Computed values

When thermally activated ALD of Rh on rhodium (100) with a Rh(hexafluoroacetylacetonato)(CO)2 half-cycle followed by the H2O half-cycle (doses: 10 Pa for 2 s then 100 Pa for 10 s, with 5 s purges, hfac: hexafluoroacetylacetonate) is calculated with a mean-field microkinetic model on optB88-vdW//rev-vdW-DF2 (worse than guessing on published processes) (remark: this model missed its lab check; the model has no sink for the precursor's carbon, so any that stays limits growth; saturation is unsure, as dense layers rebuild the surface), the minimum temperature of the ALD window, scanned from 50 to 400 °C is 200 °C. When thermal ALD of iridium films on the Ir(100) substrate by sequential exposures to [Ir(acac)3] and N2H4 (doses: 10 Pa for 2 s then 100 Pa for 10 s, with 5 s purges, acac: acetylacetonate) is calculated with a mean-field microkinetic model on r²SCAN+rVV10//rev-vdW-DF2 (worse than guessing on published processes) (remark: this model missed its lab check; the model has no sink for the precursor's carbon, so any that stays limits growth; saturation is unsure, as dense layers rebuild the surface), the minimum temperature of the ALD window, scanned from 50 to 400 °C is 375 °C. We ran a mean-field microkinetic model on rev-vdW-DF2 (worse than guessing on published processes) on Ru thermal ALD on Ru(10-11) with Ru(dmpd)2 as precursor and H2O as co-reactant (doses: 10 Pa for 2 s then 100 Pa for 10 s, with 5 s purges, dmpd: 2,4-dimethylpentadienyl) (remark: this model missed its lab check; the model has no sink for the precursor's carbon, so any that stays limits growth; rests on which adsorbates are assumed to crowd each other; the precursor may go on decomposing, so the real window may end far lower; the film may be impure) and found that its minimum temperature of the ALD window, scanned from 50 to 400 °C is 225 °C.